With ωB97M-V/SMD//B3LYP-D4, we obtain for the scission of the Si-N bond of Si(NH2)(OH)2-NH2 (a Si3N4 model cluster) by OH⁻ in aqueous solution (3 extra explicit H2O, [etchant] = 1 M, associative pathway) (remark: this method missed its lab check) an electronic energy of INT3 (adduct) relative to the separated reactants of -72.3 kJ/mol, an electronic energy change from the separated reactants to the fourth transition state (transfer of hydrogen) of -48.5 kJ/mol, a relative electronic energy of intermediate 4 (adduct, separated reactants = 0) of -69.9 kJ/mol, an electronic energy of the fifth transition state relative to the separated reactants (H transfer) of -63.9 kJ/mol, an electronic energy ΔE of intermediate 5 (adduct) with respect to the free reactants of -71.1 kJ/mol and an electronic energy of the sixth transition state relative to the separated reactants (Si-N breaks) of -68.6 kJ/mol.

Calculations on hydrolytic Si–N scission by liquid H2O in a Si(NH2)2F-N(SiH3)2 cluster representing silicon nitride (+3 explicit H2O, pure H2O, associative) with ωB97M-V/SMD//B3LYP-D4 (remark: this method missed its lab check) yield an electronic energy of INT3 (adduct) relative to the separated reactants of -39.8 kJ/mol, an electronic energy of the fourth transition state relative to the separated reactants (Si-O forms and H transfer) of -33.7 kJ/mol, a relative electronic energy of intermediate 4 (adduct, separated reactants = 0) of -123.1 kJ/mol, an electronic energy of the fifth transition state relative to the separated reactants (H transfer) of -52.8 kJ/mol, an electronic energy ΔE of intermediate 5 (adduct) with respect to the free reactants of -56.1 kJ/mol and an electronic energy of the sixth transition state relative to the separated reactants (H transfer) of -42.2 kJ/mol.